| compound | case | method | remark | result |
|---|---|---|---|---|
| 6-coordinate surface site on α-AlF₃(011̄2) | ligand transfer F* + SiBr4 → Br* + SiFBr3, which hands Br to a top Al atom (originally bonded to 6 F), 1.92 nm² slab cell | rev-vdW-DF2//r²SCAN+rVV10 | not checked against measurements | ΔE of the deepest bound state found vs. the separated reactants -1.07 eV; E(separated products) − E(most strongly bound state found) 0.97 eV |
| fluorinated α-Al₂O₃(0001) with 10.2 F/nm² | ligand transfer F* + SiCl(CH3)3 → Cl* + SiF(CH3)3, which hands Cl to a top Al atom (originally bonded to 2 O and 2 F), 1.37 nm² slab cell | r²SCAN+rVV10 | not checked against measurements; the starting site has a lower form | ΔE of the deepest bound state found vs. the separated reactants -1.39 eV; E(separated products) − E(most strongly bound state found) 1.20 eV |
| fluorinated β-Ga2O3(010), with 11.6 F per nm² | ligand transfer F* + AlCl(CH3)2 → CH3* + AlFCl(CH3), which hands CH3 to a top Ga atom (originally bonded to 3 F and 2 O; already with 1 CH3 in place of as many F), 1.37 nm² cell | HSE06-D3(BJ)//r²SCAN+rVV10 | not checked against measurements; the surface is metastable, as it has a lower form | ΔE of the deepest bound state found vs. the separated reactants -3.29 eV |
| β-ZrF₄ (1̄11) surface | ligand transfer F* + Al(CH3)3 → CH3* + AlF(CH3)2, which hands CH3 to a top Zr atom (originally bonded to 6 F), 1.80 nm² slab cell | rev-vdW-DF2//r²SCAN+rVV10 | not checked against measurements | ΔE of the deepest bound state found vs. the separated reactants -1.25 eV; E(separated products) − E(most strongly bound state found) 1.61 eV |
| (101̄0) surface of fluorinated wurtzite-type ZnO, 11.9 F atoms/nm² | ligand transfer F* + HfCl4 → Cl* + HfFCl3, which hands Cl to a top Zn atom (originally bonded to 4 F and 1 O), 1.34 nm² slab cell | rev-vdW-DF2//r²SCAN+rVV10 | not checked against measurements; the surface is metastable, as it has a lower form | ΔE of the deepest bound state found vs. the separated reactants -2.23 eV; E(separated products) − E(most strongly bound state found) 1.50 eV |